Computed values

Q: What does DFT (r2SCAN) give for a neutral Cu-on-Ir antisite (next to 4 Cu and 8 Ir) in Ir3Cu (C2/m) (36-atom cell)?
A: The DOS within ~0.4 eV of EF is 0.889 states/eV per atom.

Q: What does DFT (r2SCAN) give for Rh2ZnIn5 (P42/m, No. 84)?
A: The DOS within ~0.4 eV of EF is 0.309 states/eV per atom.

Task: estimate the DFT (r2SCAN) result for Zr incorporated on the Sr sublattice (ZrSr) in Ba4SrCa3 (P4/mmm, No. 123) (substituted fraction x = 1/4).
Answer: DOS within ~0.4 eV of EF 1.529 states/eV per atom

Task: estimate the OFR2 result for a neutral Ir monovacancy (VIr) in Ir2RhAl3 (P4/mmm, No. 123) (24-atom simulation cell).
Answer: DOS within ~0.4 eV of EF 0.273 states/eV per atom

Task: estimate the hybrid DFT (HSE06) result for a neutral Y monovacancy (VY) (14-fold site) in Y3Sb (P1, No. 1) (32-atom simulation cell).
Answer: DOS within ~0.4 eV of EF 0.963 states/eV per atom

Q: What does LDA (VWN) give for Sc2PdAg (Fm-3m, No. 225)?
A: The DOS within ~0.4 eV of EF is 0.863 states/eV per atom.

Task: estimate the DFT (PBEsol) result for Rh5Co7 (P3m1, No. 156).
Answer: DOS within ~0.4 eV of EF 1.218 states/eV per atom, spin polarization near EF -10.47 % and highest spin magnetic moment among all atomic sites 1.892 μB

Task: estimate the hybrid DFT (HSE06) result for N incorporated on the O sublattice (NO) (next to 1 Ti) in Sr3Ti2O6 (I4/mmm, No. 139) (8.33% N-doped).
Answer: DOS within ~0.4 eV of EF 0.185 states/eV per atom

Task: estimate the vdW-DF result for Li incorporated on the Si sublattice (LiSi) (next to 1 C) in Ge5Si2C9 (Pm, No. 6) (25% Li-doped).
Answer: DOS within ~0.4 eV of EF 0.149 states/eV per atom

Task: estimate the OFR2 result for a neutral Pt vacancy in W3Ru3Pt2 (Pmmm) (32-atom cell).
Answer: DOS within ~0.4 eV of EF 0.700 states/eV per atom

Q: What does r2SCAN+SOC give for SnPd7Te8 (P3m1) (close pair)?
A: The DOS within ~0.4 eV of EF is 0.525 states/eV per atom.

Q: What does r2SCAN+rVV10 give for Co incorporated on the Ni sublattice (CoNi) (next to 3 Ni, 6 Ru and 5 Si) in RuNiSi (P3m1, No. 156) (substituted fraction x = 1/12)?
A: The DOS within ~0.4 eV of EF is 0.573 states/eV per atom.

Task: estimate the SG4 result for TiNb2Si6 (C222, No. 21).
Answer: DOS within ~0.4 eV of EF 0.287 states/eV per atom

Task: estimate the DFT (PBEsol) result for a neutral Al-on-Pt antisite (next to 8 Pt and 4 Ta) in TaPt6Al (P4/mmm) (32-atom cell).
Answer: DOS within ~0.4 eV of EF 0.463 states/eV per atom

Q: What does hybrid DFT (HSE06) give for Sc4Ir2In (R-3m, No. 166)?
A: The DOS within ~0.4 eV of EF is 0.394 states/eV per atom.

Task: estimate the hybrid DFT (HSE06) result for Pt7Ni5 (P2/m, No. 10).
Answer: DOS within ~0.4 eV of EF 0.425 states/eV per atom, spin polarization near EF -18.98 % and highest spin magnetic moment among all atomic sites 1.326 μB

Q: What does DFT (r2SCAN) give for the neutral O interstitial (O_i) in CuZn15 (P-6m2, No. 187) (48-atom simulation cell)?
A: The DOS within ~0.4 eV of EF is 0.181 states/eV per atom.

Q: What does OFR2 give for a neutral Au vacancy (next to 4 Au and 8 Pd) in Pd4Au3Al (I4/mmm) (32-atom cell)?
A: The DOS within ~0.4 eV of EF is 0.425 states/eV per atom.

Task: estimate the DFT (PBEsol) result for SrMn2Ge2 (Fmmm, No. 69) (remark: doubtful: it relaxed to a cell whose proportions differ from the given one's by over 8%).
Answer: DOS within ~0.4 eV of EF 0.600 states/eV per atom, spin polarization near EF -34.82 %, isotropic shear modulus μ (Hill approximation) 53.62 GPa, E_VRH 129.9 GPa, highest spin magnetic moment among all atomic sites 2.206 μB and Poisson's ratio (Voigt–Reuss–Hill average) 0.211

Task: estimate the BEEF-vdW result for Sb incorporated on the Se sublattice (SbSe) (site 1 of 6) in TaWSSe3 (Cm, No. 8) (substituted fraction x = 1/12).
Answer: DOS within ~0.4 eV of EF 0.325 states/eV per atom

Q: What does DFT (PBEsol) give for neutral antisite Ta on the Mo sublattice (TaMo) (site 2 of 5) in TaWMo14 (P4/mmm, No. 123) (32-atom simulation cell)?
A: The DOS within ~0.4 eV of EF is 0.556 states/eV per atom.

Q: What does DFT (r2SCAN) give for Ni substituting for Al in Ag9Al2Sn (P4/mmm) (1 in 4)?
A: The DOS within ~0.4 eV of EF is 0.346 states/eV per atom.

Q: What does MS1 give for a neutral Ta-on-Ru antisite in Ta2RuAl3 (P63/mmc) (36-atom cell)?
A: The DOS within ~0.4 eV of EF is 0.638 states/eV per atom.

Q: What does HSEsol give for Au substituting for Mg in Mg2VO4 (Fd-3m) (1 in 8)?
A: The DOS within ~0.4 eV of EF is 0.003 states/eV per atom, the total spin magnetic moment of the cell is 3 μB and the highest spin magnetic moment among all atomic sites is 0.744 μB.

Task: estimate the hybrid DFT (HSE06) result for Cd incorporated on the Pb sublattice (CdPb) (14-fold site) in Li8Pb3 (C2/m, No. 12) (substituted fraction x = 1/9).
Answer: DOS within ~0.4 eV of EF 0.222 states/eV per atom

Q: What does DFT (r2SCAN) give for Si incorporated on the O sublattice (SiO) (next to 1 Al and 2 W) in WAlO4 (Cmmm, No. 65) (12.5% Si-doped) (remark: doubtful: the average over energy may be far from the value at the Fermi level itself, and can even change the other way)?
A: The DOS within ~0.4 eV of EF is 0.226 states/eV per atom.

Q: What does DFT (r2SCAN) give for Se substituting for S (next to 2 Nb and 1 W) in a sheet of NbWSnS6 (1 in 30)?
A: The DOS within ~0.4 eV of EF is 0.286 states/eV per atom.

Q: What does HISS give for Ni incorporated on the Pd sublattice (NiPd) (next to 12 Cu) in Pd3Cu7 (P-1, No. 2) (substituted fraction x = 1/9)?
A: The DOS within ~0.4 eV of EF is 0.207 states/eV per atom.

Task: estimate the rev-vdW-DF2 result for Ca incorporated on the Y sublattice (CaY) in YCuP (I41md, No. 109) (substituted fraction x = 1/10).
Answer: DOS within ~0.4 eV of EF 0.409 states/eV per atom

Q: What does DFT (r2SCAN) give for a neutral Ag monovacancy (VAg) (next to 2 S) in Ag2TeS (Cmc21, No. 36) (32-atom simulation cell)?
A: The DOS within ~0.4 eV of EF is 0.136 states/eV per atom.

Task: estimate the TPSS result for As incorporated on the Te sublattice (AsTe) (site 1 of 4) in WMoTe4 (Pmn21, No. 31) (12.5% As-doped).
Answer: DOS within ~0.4 eV of EF 0.358 states/eV per atom

Task: estimate the DFT-LDA result for Hf2Zr2NbS10 (P-3m1, No. 164).
Answer: DOS within ~0.4 eV of EF 0.198 states/eV per atom